DFT results

- dissociative ionization of gas-phase MoOClI by electron impact to give MoOCl⁺ + I + 2e⁻: ωB97M-V//ωB97X-D3(BJ) (remark: not checked against measurements) thermochemical threshold energy at 0 K 11.25 eV
- gas-phase dissociative electron attachment e⁻ + ZnMe(NHtBu) → ZnMe⁻ + NHtBu: r2SCAN-D4//ωB97X-D3(BJ) (remark: not checked against measurements) thermochemical threshold energy at 0 K 2.45 eV
- GaEt3 adsorbed on bare anatase TiO2(101), coverage 0.86 per nm², intact: r2SCAN+rVV10 net Bader charge on the adsorbate 0.05 e, vacuum level shift on adsorption -0.13 eV
- B4C (Cm, monoclinic), C-site Ge, on the 2a site with 6 B neighbours at a mean 1.74 Å, in the growth that favours it most, with chemical potentials relative to the elements of 0 eV for Ge and -0.55 eV for C: r2SCAN with HSE06 band edges (remark: not checked against measurements) formation energy with Fermi level at valence band top (charge 0) 1.99 eV, formation energy with Fermi level at valence band top (charge -2) 9.74 eV, formation energy with Fermi level in mid gap 1.99 eV
- amorphous Si3N4 with 4.3×10¹⁴ cm⁻² NH2 and 4.3×10¹⁴ cm⁻² NH, inhibitor layer of 1,2-ethanedithiol (bound by ethanedithiol + NH2* → C2H5S2* + NH3), 1.16 nm² cell: r2SCAN+rVV10 (remark: this method missed its lab check on layers' densities and losses; one patch of a glass that a learned potential made; the slab has a lower form; this layer may not form) saturation coverage (until sites run out or further molecules gain over 0.6 eV less than the first) 3.4 molecules per nm²
- neutral S atom interacting with a neutral Sb atom in vacuum, lowest electronic state found, classical scattering by the repulsive part of the potential, by centre-of-mass energy: scalar-relativistic Hartree-Fock (remark: not checked against measurements) momentum-transfer cross section (at 100 eV) 4.40 Å², momentum-transfer cross section (at 300 eV) 2.58 Å², momentum-transfer cross section (at 1000 eV) 1.34 Å², momentum-transfer cross section (at 3000 eV) 0.641 Å²
- aqueous [Ge(C2H3O2)(C2H4O2)(OH)3], trigonal bipyramidal, singlet, ligand bound by 2 carboxyl O, protonated at carboxyl O; ligand, in any protonation state: acetate: ωB97M-V/SMD//B3LYP-D4 with no outer waters lowest Wiberg bond order from Ge to the ligand's carboxyl O 0.31, highest Wiberg bond order from Ge to the ligand's carboxyl O 0.54, lowest Wiberg bond order from Ge to hydroxide 0.72, highest Wiberg bond order from Ge to hydroxide 0.77
- InGaZnO4 (amorphous, quench rate = 3 K/ps), O atom (bonded to 1 In, 1 Ga and 2 Zn at 1.89 to 2.08 Å), defect-free, quenched sample 5: HSE06 on r2SCAN geometries (remark: such values missed their lab check; a learned potential made the glass) quadrupole coupling C_Q of ¹⁷O 3.59 MHz
- BaNiO3-type BaTiSe3, r2SCAN structure: r2SCAN + Boltzmann transport with a constant mean free path (remark: not checked against measurements; without dispersion, so weakly bound layers or chains may lie too far apart) transverse orbital magnetoresistance Δρ/ρ (averaged over three axes, with field times mean free path at 100 T nm) 5.6 %, transverse orbital magnetoresistance Δρ/ρ (averaged over three axes, with field times mean free path at 1000 T nm) 120 %, longitudinal orbital magnetoresistance Δρ/ρ (averaged over three axes, with field times mean free path at 100 T nm) 2.6 %, longitudinal orbital magnetoresistance Δρ/ρ (averaged over three axes, with field times mean free path at 1000 T nm) 33 %
- Ti (P6_3/mmc, hexagonal), Pt solute atom at an Ti lattice site near the I2 SF on (0001): DFT-r2SCAN (remark: this method probably overstates the magnetism) distance from Pt to its nearest atom (on the site nearest the fault plane) 2.858 Å, distance from Pt to its nearest atom (far from the fault) 2.83 Å, relaxation volume (far from the fault) -4.8 Å³
- the transition state of the gas-phase reaction HfI4 + SiCl(OSiH3)3 → HfClI3 + SiI(OSiH3)3, singlet path; second reactant: a molecular model of a chloride; surface modeled: silica: ωB97X-D3(BJ) (remark: another of the model's groups binds in the highest saddle, which may lie too low) Hf-I distance (breaking bond) 2.89 Å, Hf-I Mayer bond order (breaking bond) 0.65, Si-Cl distance (breaking bond) 2.27 Å, Si-Cl Mayer bond order (breaking bond) 0.74, Hf-Cl distance (forming bond) 2.63 Å, Hf-Cl Mayer bond order (forming bond) 0.49
- Cu2O(100) with 5.6 bridging OH/nm² (model of native copper oxide), reaction O-H* + MoCl5 → O-MoCl4* + HCl, 1.43 nm² cell: r2SCAN+rVV10 (remark: this method missed its lab check on barriers; a lower path may exist) transition-state energy (relative to the separated reactants) -2.24 eV